PuInKCl5 (P-1, No. 2) was studied in r²SCAN+U, where its mean Bader charge (K) equals 0.88 e, its mean Bader charge (In) equals 0.80 e, its mean Bader charge (Pu) equals 2.06 e and its mean Bader charge (Cl) equals -0.75 e.